Mo(PhEt)2 adsorbed on Mo(321) precovered with 7.8 O per nm², 1.67 nm² cell, PhEt: ethylbenzene
functional: rev-vdW-DF2
remark: a pose with a barely broken bond is lower; an adsorbate's ring lies on the surface, and has nearly left its metal; an adsorbed state may be short-lived
Bader net charge Q_ads: -0.63 e
adsorbate-induced work function change: -0.83 eV
maximum harmonic vibrational wavenumber of the adsorbate: 3107 1/cm

Si dangling bond back-bonded to three C atoms near the interface of SiO₂ on the polar (0001) and (000-1) faces of 4H-SiC, 0.8 Å into the 4H-SiC from interface 1, the Si face, (0001), of 4H-SiC against SiO2, total charge 0, reaction: Si• + H2S → Si-SH + H
functional: HSE06
remark: one path at one site in one model; more than one step, with one saddle converged; not checked against measurements
energy of the transition state with respect to the neutral dangling bond plus free H₂S: 2.51 eV

HfN (Fm-3m), free-standing 0.8 nm diameter [110] nanowire, 14 atoms per repeat, as Hf7N7
functional: RPBE on rescaled r2SCAN geometries
remark: another spin state competes
DOS at E_F: 0.514 states/(eV atom)

amorphous HfO2 with 6.7 OH per nm², C atom (in C7H12HfNO; bonded to H, 2 C and Hf; one of 5 alike) of the adsorbed product of the step O-Hf(C5H5)(NMe2)2* + H2O → O-Hf(C5H5)(NMe2)(OH)* + HNMe2 (earlier: HfCp(NMe2)3 binds at O-H and loses NMe2 as HNMe2), coverage 0.84 per nm²
functional: r2SCAN on r2SCAN+rVV10 geometries
remark: one small patch, and a learned potential made the glass; the product may have lower forms
initial-state Bader charge of C (no core hole): -0.07 e
C Bader charge (core-hole state, incl. hole charge): -1.29 e
screening electrons gained by the adsorbate with the core hole (Bader count, which overstates charge transfer): 0.14
spread of the C 1s initial-state shifts across like atoms (highest minus lowest): 0.09 eV

non-crystalline InGaZnO₄, reaction In-O + H2 → In-H + H-O of one molecule with one In-O bond, one In–O bond (2.09 Å, chosen for a low saddle-point energy), In under attack 5-fold coordinated by O, leaving O shared by 1 Zn and 2 In at 93° and 132° to the bond
functional: r2SCAN+rVV10
remark: barely checked against measurements; a learned potential made the glass; other bonds change too; probably about 0.2 eV too low, to judge by coupled cluster on molecules; the search is unsure in glasses with a metal; reducing the cations instead may be far more favourable
activation energy relative to the molecule's lowest-energy state next to the bond: 0.20 eV

transition state 2 for aqueous-phase rupture of the Si–O bond by F⁻ in a SiF₃-OSiH₃ cluster representing SiO₂, 4 further explicit waters, etchant at 1 mol/L, associative path; at this point: Si-O forms
functional: ωB97M-V/SMD//B3LYP-D4
WBI of the Si–O bond to the leaving group: 0.64
q_IAO(central Si): 2.02 e
IAO charge on the leaving O: -1.01 e
Wiberg bond index of the forming Si–O bond: 0.07

amorphous Ga₂O₃ (a-Ga₂O₃), Ga atom (bonded to 5 O; to 4 O without the defect; 2.39 Å from the defect) at interstitial H (charge -1; as a hydroxyl; nearest metals Ga at 2.4 Å, Ga at 2.5 Å, Ga at 2.8 Å, Ga at 3.0 Å and Ga at 3.0 Å)
functional: HSE06 on r2SCAN geometries
remark: such values missed their lab check; a learned potential made the glass; metals trap two of the electrons; includes a lasting rearrangement of the glass
⁷¹Ga quadrupolar coupling constant C_Q: 18.1 MHz

a single Al adatom on Cu(110) under 3% of biaxial compression
functional: r2SCAN+rVV10
remark: the adatom is metastable, as it's lower once it enters or rearranges the surface
nearest-neighbour distance to Cu at the preferred adsorption site: 2.46 Å
z_ad − z_top(clean) at the lowest-energy site: 1.21 Å
Bader charge at the lowest-energy site: 1.07 e
magnitude of the Hirshfeld atomic spin population N↑ − N↓ of the adatom at the minimum-energy site: 0.00 μB

SiH₃Cl* → SiH₃* + Cl* step on Ni/Si-terminated NiSi(111) carrying 0.6 preadsorbed 1,4-diisopropyl-1,4-diazabutadiene (iPr-dad) ligands per nm², 1.54 nm² cell, iPr-dad: 1,4-diisopropyl-1,4-diazabutadiene
functional: optB88-vdW//rev-vdW-DF2
remark: the same calculation in rev-vdW-DF2 missed its lab check on clean surfaces' barriers; the clean surface was searched harder than the layer; the saddle is mainly another motion than the bond's breaking; the clean surface's cell may differ in width; further bonds break past the saddle
TS energy shift, covered minus clean surface, gas-referenced: -0.37 eV

a-GaZnO (Ga:Zn = 2:1), O atom (neighbours Ga at 1.89 Å (which has 4 O), Ga at 1.95 Å (5 O), Ga at 1.98 Å (5 O); 3.2 Å from the defect) at an O vacancy holding one H (charge 0; as H on metal; the missing O was bonded to 2 Ga and 1 Zn; nearest metals Zn at 1.7 Å, Ga at 1.8 Å, Ga at 2.2 Å, Zn at 3.8 Å and Zn at 3.8 Å)
functional: LAK on r2SCAN geometries
remark: a learned potential made the glass; the structure isn't a minimum in HSE06; it may ionize in a larger cell; this form is never the stable one in HSE06
s contribution to the local spin moment in the PAW sphere: 0.009 electrons
p-orbital spin population in the atom's PAW sphere: 0.058 electrons

HfZrO4 (P21), La on Zr's site, an ordered alloy
functional: HSE06
La dopant offset from the lattice site at q = +1: 0.08 Å

the reaction SiCl4* → SiCl3* + Cl* on Si-terminated TaSi2(10-12) precovered with 6.5 CH3 per nm², 1.53 nm² cell
functional: harmonic transition-state theory on RPBE//rev-vdW-DF2
remark: the surface itself rearranges; the barrier may be too low, as DFT didn't follow the whole path; may be too fast, as any rise to the separated fragments isn't counted; the reactant is unbound in this method, so this means little
log₁₀ of the forward rate constant k_f (s⁻¹) at 200 °C: -0.3
log₁₀ of the forward rate constant k_f (s⁻¹) at 300 °C: 2.1
log₁₀ of the forward rate constant k_f (s⁻¹) at 400 °C: 3.8

C2H4 adsorbed on Ge(100)-(2×1), with one Cl on each dimer atom, coverage 0.78 per nm², intact
functional: r2SCAN+rVV10
remark: not checked against measurements; at best metastable, as a reacted form is lower in r2SCAN+rVV10
electronic adsorption energy ΔE_ads, exothermic negative: -0.17 eV

polar orthorhombic (Pca21) Hf0.5Zr0.5O2 with Si on 6.25% of the cation sites and Ce on 6.25% of the cation sites, stress-free, one quasi-random Hf14Zr14Si2Ce2O64 cell
functional: r2SCAN+rVV10
crystal volume per cation-sublattice site: 33.96 Å3
mean anion polar displacement (fluorite reference): 0.234 Å

SiF₃-Ge(GeH₃)₃ SiGe cluster at the second transition state of aqueous HO₂⁻ oxidation of its Si-Ge bond, 3 further explicit waters, etchant at 1 mol/L, multistep oxidation; at this point: Ge-O forms, Si-Ge breaks, O-O breaks and H transfer
functional: ωB97M-V/SMD//B3LYP-D4
WBI of the Si–Ge bond to the leaving group: 0.56
q_IAO(central Si): 1.84 e
IAO charge on the leaving Ge: -0.18 e

non-crystalline GeSe, reaction Ge-Se + H2 → Ge-H + H-Se of one molecule with one Ge-Se bond, one typical site, bond length 2.4 Å, attacked Ge bound to 2 Se and 2 Ge, leaving Se bound to 2 Ge with a bond angle of 96°
functional: rev-vdW-DF2 on r2SCAN+rVV10 geometries
remark: barely checked against measurements; a learned potential made the glass; probably about 0.2 eV too low, to judge by coupled cluster on molecules
transition-state energy relative to the gas-phase molecule and pristine glass: 2.00 eV
activation energy relative to the molecule's lowest-energy state next to the bond: 1.95 eV

SiH₂Cl₂* → SiH₂Cl* + Cl* step on NbSi₂(10-12) with Si termination and 9.1 Cl per nm² preadsorbed, slab cell with a surface area of 1.53 nm²
functional: harmonic transition-state theory on RPBE//rev-vdW-DF2
remark: the surface itself rearranges; the layer rearranges into a higher form than its reference, and a lower one may exist; an adsorbed state may be short-lived; the layer has a lower arrangement that the search missed; counts from the reactant's rearranged layer; the top may be too high, as its layer is in a higher form than the reactant's; the search may have missed a lower arrangement of the layer; may include a further rebuilding of the surface; only an estimate, as no saddle converged
log₁₀(k_−1/s⁻¹), reverse step, per site with θ = 1 for each reacting adsorbate, T = 300 °C: -7.1

AuAl2 (Fm-3m), Hf on Au's site
functional: optB86b-vdW on r2SCAN geometries
remark: not checked against measurements
dissolution energy of Hf with elemental bulk Hf and Au as reference states: 3.62 eV

the reaction Si3H8* → SiH3SiH2SiH2* + H* on Si-terminated PtSi(011) (axes b < a < c) precovered with 4.4 PF3 per nm², 1.58 nm² cell
functional: optB88-vdW//rev-vdW-DF2
remark: the same calculation in rev-vdW-DF2 missed its lab check on clean surfaces' barriers; the layer has a lower arrangement that the search missed; the search may have missed a lower arrangement of the layer; the saddle is mainly another motion than the bond's breaking
activation energy (E_a) relative to the adsorbed reactant state: 0.64 eV
E_TS relative to the gas-phase reactant: -0.10 eV

diamond cubic Si (Fd-3m), Pt on Si's site next to interstitial Li, charge -1, Cs symmetry
functional: RPBE at r2SCAN's lattice
remark: the ground state's spin is unsure
d(Li–Pt) at the defect (64-atom host supercell, 1 k-point): 2.453 Å

(01-12) surface of α-AlF₃ at its hexacoordinate site, reaction AlI* + F* + SiI4(g) → AlI2* + SiFI3(g) at a top Al atom (originally bonded to 6 F), 1.92 nm² slab cell
functional: rev-vdW-DF2//r2SCAN+rVV10
remark: not checked against measurements; a state may be metastable
ΔE_rxn for the ligand-uptake step: 0.58 eV

amorphous In-Ga-Zn oxide (In:Ga:Zn = 3:2:1), In atom (bonded to 5 O; to 6 O without the defect; 3.51 Å from the defect) at an O vacancy (charge +2; the missing O was bonded to 2 In and 1 Ga; nearest metals Ga at 2.3 Å, In at 2.5 Å, In at 2.6 Å, Zn at 2.9 Å and In at 3.1 Å)
functional: LAK on r2SCAN geometries
remark: such values missed their lab check, which had only other elements; a learned potential made the glass; the sign means little, as η is near 1
C_Q(¹¹⁵In): 208 MHz

Q³ α-cristobalite SiO₂(101) surface (4.9 SiOH nm⁻²), band of the skeletal bend at CH bonded to two C and Hf (mixed with the skeletal bend at C bonded to three C and Hf; Hf-C stretch of C bonded to three C and Hf; the 3rd highest in wavenumber of 3 such; 2 modes per cell) at the reacting site after the step O-H* + Hf(MeCp)2Me(OMe) → O-Hf(MeCp)2Me* + MeOH, 1.6 nm² per periodic cell
functional: PBEsol
remark: not checked against measurements; the product may have lower forms
per-cell infrared absorption intensity for light polarized normal to the surface: 1.4 km/mol

aluminum nitride, Ir on the Al site, charge +1, spin 1/2, about C1 symmetry, nucleus: Ir with 4 N at 1.97 to 2.06 Å, part of the defect and with the most spin
functional: DD-PBE0 on HSE06 geometries
integrated spin magnetization in the atom's Voronoi volume: 0.569 electrons

gallium(III) phosphide, H–N complex (Hᵢ–N_P), charge 0, spin 1/2, about C3v symmetry, nucleus: N with 1 H at 1.04 Å and 3 Ga at 2.03 Å, part of the defect, 3.16 Å from the atom with the most spin
functional: r2SCAN on HSE06 geometries
remark: in a test radical the isotropic part was over 25% off the all-electron value
¹⁴N isotropic hyperfine coupling constant: 58.1 MHz
¹⁴N anisotropic hyperfine constant b (A∥ = a + 2b): 4.50 MHz

Ni2Al3 (P-3m1), Y migration by the vacancy mechanism, on Al's site, paired with a vacancy of Al, rich limits set by the pure elements or spontaneous vacancies, ignoring other compounds
functional: RPBE on r2SCAN geometries
remark: the same calculation in r2SCAN missed its lab check; diffusion in real samples may be far faster
Q with thermal equilibrium vacancies (Ni-rich limit): 2.22 eV
Q with thermal equilibrium vacancies (Al-rich limit): 3.22 eV

cubic yttrium(III) oxide, H–Si complex (Hᵢ–Si_Y), charge +1, spin 1/2, on the Y site with 6 O at a mean 2.28 Å, about C1 symmetry, nucleus: O with 1 H at 1.00 Å and 3 Y at 2.26 to 2.37 Å, 3.1 Å from the atom with the most spin
functional: HSE06
remark: this charge is never the stable one
¹⁷O isotropic hyperfine coupling constant: -66.0 MHz
anisotropic ¹⁷O hyperfine coupling constant b (A∥ = a + 2b): -15.4 MHz
¹⁷O quadrupole coupling constant: -6.72 MHz
η: 0.02
integrated spin magnetization in the atom's Voronoi volume: 0.088 electrons
atomic s spin population ρ_s (PAW sphere): 0.008 electrons

amorphous gallium zinc oxide (Ga:Zn = 1:1 in atomic ratio) with interstitial oxygen, where the defect of charge 0 is a peroxide species, first O coordinated to Ga at 1.93 Å and Zn at 2.02 Å, second to Zn at 1.96 and 1.96 Å
functional: r2SCAN
remark: a learned potential made the glass; not checked against measurements, and a related check on crystals missed; a single hole may be bound too weakly; one site in one model; may include the glass's own relaxation
effective correlation energy U: 0.02 eV

amorphous InGaZnO_x (In/Ga/Zn molar ratio 2/1/1), O atom (of a hydroxyl; neighbours Ga at 1.98 Å (which has 4 O), Zn at 2.26 Å (5 O), In at 2.28 Å (6 O); H at 1.016 Å; 1.02 Å from the defect) at interstitial H (charge +1; as a hydroxyl; nearest metals Ga at 2.3 Å, Zn at 2.5 Å, In at 2.7 Å, Ga at 2.7 Å and Zn at 2.8 Å), convolved with a 1 eV broadening function, energies calibrated on the observed peak of ZnO
functional: LAK with a full core hole on r2SCAN geometries
remark: not checked against measurements; a learned potential made the glass
absolute height of the 1st of 3 peaks in the oxygen K-edge absorption spectrum: 1.08 Mb
σ_peak (O K-edge, 2nd of 3 peaks): 1.53 Mb
O K-edge NEXAFS cross section at the 3rd of 3 maxima: 0.39 Mb

free-standing (001) slab of polar orthorhombic (Pca21) Hf₀.₅Zr₀.₅O₂ with 6 cation layers, c polar axis, Hf and Zr ordered in alternate planes, 1×2 lateral cell, 2 pairs of OH⁻ (positive face) and H⁺ (negative face), 1 Be at Hf sites plus 1 O vacancy per 53 Å² cell, dopants in the surface cation layer of the negative face
functional: LDA on r2SCAN+rVV10 geometries
remark: not checked against measurements; includes a lasting rearrangement of the host; sensitive to the arrangement of H
change in the vacuum level difference across the slab relative to the undoped slab (positively polarised face minus negatively polarised face): -0.27 eV

single In adatom on the Pd(100) surface
functional: transition-state theory on RPBE with PBEsol's prefactor
remark: the same calculation in r2SCAN+rVV10 missed its lab check on barriers; the slab's magnetism may be an artefact; the prefactor is assumed, and may be tenfold off
Γ_ex per path for adatom exchange with a surface atom at 25 °C: 0.57 s⁻¹
Γ_ex per path for adatom exchange with a surface atom at 100 °C: 210 s⁻¹
Γ_ex per path for adatom exchange with a surface atom at 250 °C: 180000 s⁻¹
Γ_ex per path for adatom exchange with a surface atom at 400 °C: 7.8e+06 s⁻¹

elementary step NiCl₂* → NiCl* + Cl* over Al/Ni-terminated NiAl(110) with 12.8 Al adatoms per nm², slab cell with a surface area of 0.94 nm²
functional: RPBE//rev-vdW-DF2
remark: it may split as it lands
activation energy (E_a) relative to the adsorbed reactant state: 0.68 eV